Simulation summary

With DFT (PBEsol), we obtain for InRhNbLi (space group F-43m) an elastic constant C44 of 95.38 GPa, a Poisson's ratio (Hill average) of 0.298, a longitudinal speed of sound in a polycrystal of 5.389 km/s, a transverse speed of sound in a polycrystal of 2.893 km/s and an elastic Debye temperature of 386.8 K.
Calculations on Sn2AuNi3 (space group P6/mmm) with SevenNet-l3i5 (machine-learned potential) yield an elastic constant C44 of 32.53 GPa, a Poisson's ratio (Hill average) of 0.361, a longitudinal speed of sound in a polycrystal of 4.146 km/s, a transverse speed of sound in a polycrystal of 1.932 km/s and an elastic Debye temperature of 250.7 K.
With PET-MAD-S 1.6 (machine-learned potential), we obtain for HfTa2Si2C5 (space group P3m1) an elastic constant C44 of 56.75 GPa, a Poisson's ratio (Hill average) of 0.306, a longitudinal speed of sound in a polycrystal of 6.139 km/s, a transverse speed of sound in a polycrystal of 3.248 km/s and an elastic Debye temperature of 460.6 K.
With SevenNet-l3i5 (machine-learned potential), we obtain for ordered Mg0.25Hg0.25Zn0.5Te (space group P-4m2) an elastic constant C44 of 22.29 GPa, a Poisson's ratio (Hill average) of 0.324, a longitudinal speed of sound in a polycrystal of 3.284 km/s, a transverse speed of sound in a polycrystal of 1.677 km/s and an elastic Debye temperature of 175.1 K.
Calculations on Ga2InB2P5 (space group R3m) with PET-MAD-S 1.6 (machine-learned potential) yield an elastic constant C44 of 56.52 GPa, a Poisson's ratio (Hill average) of 0.241, a Vickers hardness (empirical estimate) of 9.010 GPa, a longitudinal speed of sound in a polycrystal of 6.555 km/s, a transverse speed of sound in a polycrystal of 3.831 km/s and an elastic Debye temperature of 486.4 K.
With PET-OMAD-S (machine-learned potential), we obtain for ordered GaAs0.5Sb0.5 (space group R-3m) an elastic constant C44 of 31.74 GPa, a Poisson's ratio (Hill average) of 0.345, a longitudinal speed of sound in a polycrystal of 3.775 km/s, a transverse speed of sound in a polycrystal of 1.835 km/s and an elastic Debye temperature of 222.9 K.
Calculations on ZrAg2F6 (space group P-31m) with SevenNet-l3i5 (machine-learned potential) (remark: doubtful: the cell is unstable against strain in DFT) yield an elastic constant C44 of 9.47 GPa, a Poisson's ratio (Hill average) of 0.436, a longitudinal speed of sound in a polycrystal of 3.414 km/s, a transverse speed of sound in a polycrystal of 1.153 km/s and an elastic Debye temperature of 153.0 K.
Calculations on AlB2 (aluminum diboride) (space group P6/mmm) with PET-OMAD-S (machine-learned potential) yield an elastic constant C44 of 26.81 GPa, a Poisson's ratio (Hill average) of 0.262, a longitudinal speed of sound in a polycrystal of 10.11 km/s, a transverse speed of sound in a polycrystal of 5.740 km/s and an elastic Debye temperature of 932.6 K.
Calculations on AgIrLa2 (space group P4/mmm) with MACE-MPA-0 (machine-learned potential) yield an elastic constant C44 of 19.14 GPa, a Poisson's ratio (Hill average) of 0.371, a longitudinal speed of sound in a polycrystal of 3.256 km/s, a transverse speed of sound in a polycrystal of 1.474 km/s and an elastic Debye temperature of 169.3 K.
With MACE-MPA-0 (machine-learned potential), we obtain for BiSr2SbO6 (space group R-3) an elastic constant C44 of 36.21 GPa, a Poisson's ratio (Hill average) of 0.337, a longitudinal speed of sound in a polycrystal of 5.166 km/s, a transverse speed of sound in a polycrystal of 2.562 km/s and an elastic Debye temperature of 344.8 K.
Calculations on SrLi2Se2 (space group P-3m1) with PET-OMat-S (machine-learned potential) yield an elastic constant C44 of 27.48 GPa, a Poisson's ratio (Hill average) of 0.214, a longitudinal speed of sound in a polycrystal of 4.405 km/s, a transverse speed of sound in a polycrystal of 2.656 km/s and an elastic Debye temperature of 305.5 K.
Calculations on InAgAuPt (space group P42/mmc) with SevenNet-0 (machine-learned potential) yield an elastic constant C44 of 20.25 GPa, a Poisson's ratio (Hill average) of 0.439, a longitudinal speed of sound in a polycrystal of 3.349 km/s, a transverse speed of sound in a polycrystal of 1.108 km/s and an elastic Debye temperature of 143.5 K.
With Stillinger-Weber (force field), we obtain for ordered Cd0.25Hg0.25Zn0.5Se (space group P-42m) an elastic constant C44 of 27.00 GPa, a Poisson's ratio (Hill average) of 0.309, a longitudinal speed of sound in a polycrystal of 3.857 km/s, a transverse speed of sound in a polycrystal of 2.026 km/s and an elastic Debye temperature of 230.0 K.
With DFT (PBEsol), we obtain for In4Al2PBi5 (space group P3m1) an elastic constant C44 of 14.04 GPa, a Poisson's ratio (Hill average) of 0.318, a longitudinal speed of sound in a polycrystal of 3.104 km/s, a transverse speed of sound in a polycrystal of 1.605 km/s and an elastic Debye temperature of 165.7 K.
Calculations on ordered Cd0.6Zn0.4Te (space group I-4m2) with PET-MAD-S 1.6 (machine-learned potential) yield an elastic constant C44 of 22.80 GPa, a Poisson's ratio (Hill average) of 0.319, a longitudinal speed of sound in a polycrystal of 3.360 km/s, a transverse speed of sound in a polycrystal of 1.733 km/s and an elastic Debye temperature of 181.2 K.
With PET-MAD-S 1.6+D3(BJ) (machine-learned potential), we obtain for AuAgRb2Te2 (space group P-6m2) an elastic constant C44 of 14.47 GPa, a Poisson's ratio (Hill average) of 0.261, a longitudinal speed of sound in a polycrystal of 2.946 km/s, a transverse speed of sound in a polycrystal of 1.675 km/s and an elastic Debye temperature of 172.9 K.